DFT (PBE) run on NaLaRu2O6 in I-42m, +0.8% equibiaxial strain in (001) finished: lattice constant a = 5.516 Å, lattice constant c = 7.934 Å, density = 6.328 g/cm³, mean distance to the nearest neighbour = 2.091 Å, shortest distance from O to its first shell of neighbours = 1.984 Å, longest distance from O to its first shell of neighbours = 2.002 Å
DFT (PBEsol) run on 10H-SiC in P3m1 finished: lattice constant a = 3.079 Å, lattice constant c = 25.18 Å, density = 3.221 g/cm³, mean distance to the nearest neighbour = 1.885 Å, shortest distance from C to its first shell of neighbours = 1.884 Å, longest distance from C to its first shell of neighbours = 1.894 Å; vs experiment: a = 3.08, c = 25.18 Å (10H); SiC (α, P63mc): density 3.2 g/cm³ (ceramic, sintered)
DFT (PBEsol) run on Hf2ZrNbO8 in Amm2, +0.75% uniaxial strain parallel to [100] finished: lattice constant a = 3.587 Å, lattice constant b = 7.093 Å, lattice constant c = 10.20 Å, density = 8.565 g/cm³, mean distance to the nearest neighbour = 2.059 Å, shortest distance from Zr to its first shell of neighbours = 2.078 Å
PBE+U run on Ca2CoAs2O8 in C2/m finished: lattice constant a = 11.57 Å, lattice constant b = 5.354 Å, lattice constant c = 6.660 Å, β of the conventional cell = 112.9 °
DFT (PBE) run on wolframite-type ScTaO4 finished: lattice constant a = 4.833 Å, lattice constant b = 5.749 Å, lattice constant c = 5.151 Å, density = 6.730 g/cm³, mean distance to the nearest neighbour = 1.969 Å, β of the conventional cell = 91.37 °
DFT (PBEsol) run on Mo3P in I-42m finished: lattice constant a = 9.737 Å, lattice constant c = 4.800 Å, density = 9.306 g/cm³, mean distance to the nearest neighbour = 2.452 Å; vs experiment: a = 9.794, c = 4.827 Å (α-V3S type), density 9.07 g/cm³ (tetragonal)
DFT (PBEsol) run on CaTi2Pb2 in P4/nmm finished: lattice constant a = 4.438 Å, lattice constant c = 12.78 Å, density = 7.261 g/cm³, mean distance to the nearest neighbour = 2.910 Å
DFT (PBEsol) run on FeOCl, 2D slab (remark: not the ground state) finished: lattice constant a = 3.225 Å, lattice constant b = 3.714 Å, mean distance to the nearest neighbour = 2.035 Å, height between the outermost atoms = 5.098 Å